{"formula": "Ir-substituting Ta at the [001] symmetric tilt Σ5 (310) grain boundary in CsCl-type IrAl", "case": "areal solute density 1/0.85 nm⁻²", "xc": "r²SCAN", "remark": "not checked against measurements", "segregation energy from a substitutional site in bulk IrAl (negative if bound) (most stable site) [eV]": -2.05}